Simulation summary

At the LAK on r2SCAN geometries level, an In atom (neighbours O at 2.03, 2.07, 2.14, 2.14 and 2.31 Å; nearest metal In at 3.02 Å; 2.53 Å from the defect) at an O vacancy with one H 3.1 Å away (charge 0; as H on metal; the missing O was bonded to 2 In and 2 Ga; the metals nearest to the vacant site are Zn at 2.2 Å, In at 2.2 Å, In at 2.3 Å, In at 2.5 Å and Ga at 3.6 Å) in amorphous In-Ga-Zn oxide (In:Ga:Zn = 3:2:1) (remark: a learned potential made the glass; it may ionize in a larger cell; this form is never the stable one in HSE06) shows a net s spin on the atom (in its PAW sphere) of 0.007 electrons, a net p spin on the atom (in its PAW sphere) of 0.000 electrons and a net d spin on the atom (in its PAW sphere) of 0.001 electrons.
At the DFT-r2SCAN level, an O atom (neighbours Zn at 1.90 Å (which has 4 O), Zn at 1.91 Å (4 O), In at 2.09 Å (4 O); 2.4 Å from the defect) at an O vacancy with one H 4.1 Å away (charge 0; as H on metal; the missing O was bonded to 1 In, 1 Ga and 1 Zn; the metals nearest to the vacant site are In at 2.2 Å, Zn at 2.3 Å, In at 2.5 Å, Zn at 2.5 Å and Zn at 3.2 Å) in a-InGaZnO4 cooled at a rate of 3 × 10¹² K/s (remark: a learned potential made the glass; the structure isn't a minimum in HSE06; it may ionize in a larger cell; this form is never the stable one in HSE06) shows a net s spin on the atom (in its PAW sphere) of 0.005 electrons and a net p spin on the atom (in its PAW sphere) of 0.032 electrons.
According to LAK on r2SCAN geometries, an In atom (neighbours O at 2.04, 2.06, 2.11, 2.22 and 2.23 Å; nearest metal Ga at 3.09 Å; 3.73 Å from the defect) at an O vacancy with one H 2.9 Å away (charge 0; as H on metal; the missing O was bonded to 3 In and 1 Zn; the metals nearest to the vacant site are In at 2.1 Å, In at 2.2 Å, Zn at 2.3 Å, In at 2.3 Å and In at 3.6 Å) in amorphous mixed oxide of indium, gallium and zinc in the atomic proportions 4:1:1 (remark: a learned potential made the glass; it may ionize in a larger cell; this form is never the stable one in HSE06) has a net s spin on the atom (in its PAW sphere) of 0.007 electrons, a net p spin on the atom (in its PAW sphere) of 0.005 electrons and a net d spin on the atom (in its PAW sphere) of 0.001 electrons.
According to DFT-r2SCAN, a Ga atom (neighbours O at 1.83, 1.85 and 1.94 Å; nearest metal Zn at 2.84 Å; 1.85 Å from the defect) with the most spin in its sphere at an O vacancy (charge +1; the missing O was bonded to 2 Ga and 1 Zn; nearest metals Ga at 1.9 Å, Zn at 2.5 Å, Zn at 2.9 Å, Ga at 3.2 Å and Ga at 3.5 Å) in a-GaZnO (Ga:Zn = 2:1) (remark: a learned potential made the glass; this form is never the stable one in HSE06) has a net s spin on the atom (in its PAW sphere) of 0.141 electrons, a net p spin on the atom (in its PAW sphere) of 0.106 electrons and a net d spin on the atom (in its PAW sphere) of 0.005 electrons.
At the LAK on r2SCAN geometries level, an H atom (neighbours Ga at 1.69 Å (which has 4 O), In at 1.91 Å (3 O); nearest O at 2.60 and 2.64 Å) at an O vacancy holding one H (charge 0; as H on metal; the missing O was bonded to 2 In and 1 Zn; nearest metals Zn at 1.9 Å, In at 1.9 Å, In at 2.9 Å, In at 2.9 Å and Ga at 3.2 Å) in amorphous mixed oxide of indium, gallium and zinc in the atomic proportions 4:2:3 (remark: a learned potential made the glass; this form is never the stable one in HSE06) shows a net s spin on the atom (in its PAW sphere) of 0.035 electrons.
At the HSE06 on r2SCAN geometries level, an O atom (neighbours Zn at 2.00 Å (which has 4 O), In at 2.12 Å (6 O), In at 2.13 Å (3 O), In at 2.25 Å (6 O); 3.93 Å from the defect) at an O vacancy holding one H (charge 0; as H on metal; the missing O was bonded to 2 In and 1 Zn; nearest metals Zn at 1.9 Å, In at 2.1 Å, In at 2.9 Å, In at 3.2 Å and In at 3.4 Å) in a-InZnO (In:Zn = 1:1) (remark: a learned potential made the glass; it may ionize in a larger cell; this form is never the stable one in HSE06) shows a net s spin on the atom (in its PAW sphere) of 0.006 electrons and a net p spin on the atom (in its PAW sphere) of 0.043 electrons.
According to HSE06 on r2SCAN geometries, a Zn atom (neighbours O at 1.90, 1.95, 1.97 and 2.16 Å; nearest metal Ga at 2.71 Å; 4.21 Å from the defect) at an O vacancy holding one H (charge 0; as H on metal; the missing O was bonded to 3 Ga and 1 Zn; nearest metals Ga at 1.7 Å, Ga at 1.9 Å, Ga at 2.5 Å, Zn at 2.7 Å and Ga at 3.6 Å) in amorphous mixed oxide of indium, gallium and zinc in the atomic proportions 1:4:1 (remark: a learned potential made the glass; it may ionize in a larger cell; this form is never the stable one in HSE06) has a net s spin on the atom (in its PAW sphere) of 0.003 electrons, a net p spin on the atom (in its PAW sphere) of 0.007 electrons and a net d spin on the atom (in its PAW sphere) of 0.010 electrons.
At the DFT-r2SCAN level, an O atom (neighbours Ga at 1.87 Å (which has 4 O), Zn at 1.90 Å (3 O), In at 2.25 Å (6 O); 3.27 Å from the defect) at an O vacancy holding one H (charge 0; as H on metal; the missing O was bonded to 1 In, 1 Ga and 2 Zn; nearest metals In at 1.6 Å, Zn at 2.3 Å, Zn at 2.4 Å, Ga at 2.4 Å and Ga at 3.5 Å) in amorphous mixed oxide of indium, gallium and zinc in the atomic proportions 1:1:2 (remark: a learned potential made the glass; this form is never the stable one in HSE06) shows a net s spin on the atom (in its PAW sphere) of 0.003 electrons and a net p spin on the atom (in its PAW sphere) of 0.059 electrons.
According to DFT-r2SCAN, an H atom (neighbours Ga at 1.63 Å (which has 3 O), In at 1.99 Å (4 O); nearest O at 2.45 and 2.65 Å) at an O vacancy holding one H (charge 0; as H on metal; the missing O was bonded to 1 In and 2 Ga; nearest metals In at 2.1 Å, Ga at 2.1 Å, Ga at 2.2 Å, Ga at 3.1 Å and In at 3.4 Å) in a-InGaO (In:Ga = 1:1) (remark: a learned potential made the glass; this form is never the stable one in HSE06) has a net s spin on the atom (in its PAW sphere) of 0.006 electrons.
At the HSE06 on r2SCAN geometries level, an O atom (neighbours Ga at 1.88 Å (which has 4 O), Ga at 1.90 Å (3 O), Ga at 1.91 Å (4 O); 1.79 Å from the defect) at an O vacancy (charge +1; the missing O was bonded to 3 Ga; nearest metals Ga at 2.1 Å, Ga at 2.5 Å, Ga at 2.6 Å, Zn at 2.7 Å and Ga at 3.5 Å) in amorphous mixed oxide of indium, gallium and zinc in the atomic proportions 1:3:2 (remark: a learned potential made the glass; this form is never the stable one in HSE06) shows a net s spin on the atom (in its PAW sphere) of 0.009 electrons and a net p spin on the atom (in its PAW sphere) of 0.056 electrons.
According to HSE06 on r2SCAN geometries, an O atom (neighbours Ga at 1.82 Å (which has 3 O), Ga at 1.83 Å (4 O), Zn at 2.08 Å (5 O); 3.19 Å from the defect) at an O vacancy holding one H (charge 0; as H on metal; the missing O was bonded to 1 Ga and 2 Zn; nearest metals Zn at 1.6 Å, Zn at 2.0 Å, Ga at 2.3 Å, In at 3.1 Å and Ga at 3.4 Å) in amorphous mixed oxide of indium, gallium and zinc in the atomic proportions 5:1:3 (remark: a learned potential made the glass; it may ionize in a larger cell; this form is never the stable one in HSE06) has a net s spin on the atom (in its PAW sphere) of 0.007 electrons and a net p spin on the atom (in its PAW sphere) of 0.040 electrons.
According to LAK on r2SCAN geometries, an H atom (neighbours Zn at 1.74 Å (which has 4 O), Ga at 2.03 Å (3 O); nearest O at 2.48 and 2.61 Å; H at 1.82 Å) with the most spin in its sphere at an O vacancy holding two H (charge +1; as two H on metals; the missing O was bonded to 2 Ga and 1 Zn; nearest metals Ga at 1.8 Å, Ga at 2.2 Å, Zn at 2.3 Å, Ga at 2.9 Å and Ga at 3.2 Å) in a-GaZnO (Ga:Zn = 5:1) (remark: a learned potential made the glass; the structure isn't a minimum in HSE06; this form is never the stable one in HSE06) has a net s spin on the atom (in its PAW sphere) of 0.248 electrons.
According to HSE06 on r2SCAN geometries, a Ga atom (neighbours O at 1.81, 1.83, 1.86 and 1.94 Å; nearest metal Zn at 3.17 Å; 5.26 Å from the defect) at an O vacancy holding one H (charge 0; as H on metal; the missing O was bonded to 1 Ga and 3 Zn; nearest metals Zn at 1.8 Å, Zn at 2.0 Å, Ga at 2.2 Å, Zn at 2.5 Å and Zn at 3.2 Å) in amorphous mixed oxide of indium, gallium and zinc in the atomic proportions 1:3:6 (remark: a learned potential made the glass; this form is never the stable one in HSE06) has a net s spin on the atom (in its PAW sphere) of 0.008 electrons, a net p spin on the atom (in its PAW sphere) of 0.010 electrons and a net d spin on the atom (in its PAW sphere) of 0.002 electrons.
At the LAK on r2SCAN geometries level, an H atom (neighbours Ga at 1.66 Å (which has 4 O), Ga at 1.99 Å (4 O); nearest O at 2.37 and 2.43 Å) at an O vacancy holding one H (charge 0; as H on metal; the missing O was bonded to 4 Ga; nearest metals Ga at 1.9 Å, Ga at 2.1 Å, Ga at 2.5 Å, Ga at 2.5 Å and Ga at 2.6 Å) in amorphous In-Ga oxide (In:Ga = 1:5) (remark: a learned potential made the glass; it may ionize in a larger cell; this form is never the stable one in HSE06) shows a net s spin on the atom (in its PAW sphere) of 0.023 electrons.
At the HSE06 on r2SCAN geometries level, an O atom (neighbours Zn at 1.96 Å (which has 3 O), Zn at 1.99 Å (4 O), Zn at 2.00 Å (4 O), Zn at 2.01 Å (4 O); 2.19 Å from the defect) at an O vacancy holding one H (charge 0; as H on metal; the missing O was bonded to 4 Zn; nearest metals Zn at 1.8 Å, Zn at 1.9 Å, Zn at 2.1 Å, Zn at 2.4 Å and Zn at 3.6 Å) in a-GaZnO (Ga:Zn = 1:5) (remark: a learned potential made the glass; this form is never the stable one in HSE06) shows a net s spin on the atom (in its PAW sphere) of 0.009 electrons and a net p spin on the atom (in its PAW sphere) of 0.056 electrons.
According to LAK on r2SCAN geometries, an O atom (neighbours Ga at 1.90 Å (which has 4 O), Ga at 1.96 Å (4 O), Zn at 1.99 Å (3 O), Zn at 2.19 Å (4 O); 2.9 Å from the defect) at an O vacancy with one H 2.5 Å away (charge 0; as H on metal; the missing O was bonded to 1 Ga and 2 Zn; the metals nearest to the vacant site are Ga at 1.6 Å, Zn at 1.7 Å, Zn at 2.3 Å, Ga at 3.2 Å and Ga at 3.4 Å) in a-GaZnO (Ga:Zn = 1:1) (remark: a learned potential made the glass; this form is never the stable one in HSE06) has a net s spin on the atom (in its PAW sphere) of 0.004 electrons and a net p spin on the atom (in its PAW sphere) of 0.044 electrons.
At the LAK on r2SCAN geometries level, an H atom (neighbours Ga at 1.58 Å (which has 3 O), In at 2.23 Å (4 O); nearest O at 2.29 and 2.47 Å) at an O vacancy with one H 3.0 Å away (charge 0; as H on metal; the missing O was bonded to 2 In, 1 Ga and 1 Zn; the metals nearest to the vacant site are In at 2.0 Å, In at 2.1 Å, In at 2.5 Å, Zn at 2.6 Å and Ga at 3.2 Å) in amorphous In-Ga-Zn oxide (In:Ga:Zn = 3:1:1) (remark: a learned potential made the glass; this form is never the stable one in HSE06) shows a net s spin on the atom (in its PAW sphere) of 0.012 electrons.
At the LAK on r2SCAN geometries level, an O atom (neighbours Ga at 1.97 Å (which has 5 O), Ga at 1.99 Å (4 O), In at 2.20 Å (5 O), In at 2.48 Å (5 O), In at 2.55 Å (6 O); 2.31 Å from the defect) at an O vacancy with one H 2.7 Å away (charge 0; as H on metal; the missing O was bonded to 2 In and 2 Ga; the metals nearest to the vacant site are In at 1.9 Å, Ga at 2.1 Å, In at 2.2 Å, Ga at 2.5 Å and Ga at 3.6 Å) in a-InGaO (In:Ga = 2:1) (remark: a learned potential made the glass; this form is never the stable one in HSE06) shows a net s spin on the atom (in its PAW sphere) of 0.006 electrons and a net p spin on the atom (in its PAW sphere) of 0.085 electrons.
At the LAK on r2SCAN geometries level, an O atom (neighbours Ga at 1.85 Å (which has 4 O), Ga at 1.85 Å (4 O), Ga at 1.92 Å (3 O); 3.68 Å from the defect) at an O vacancy holding one H (charge 0; as H on metal; the missing O was bonded to 3 Ga; nearest metals Ga at 1.8 Å, Ga at 2.3 Å, Ga at 2.8 Å, Ga at 3.1 Å and Ga at 3.6 Å) in Ga2O3 with an amorphous structure (remark: a learned potential made the glass; this form is never the stable one in HSE06) shows a net s spin on the atom (in its PAW sphere) of 0.018 electrons and a net p spin on the atom (in its PAW sphere) of 0.053 electrons.